When Pt2Pd3Ge2V3 (P3m1) is calculated with PET-OMat-S (machine-learned potential), the volume per atom is 17.3 Å³ per atom.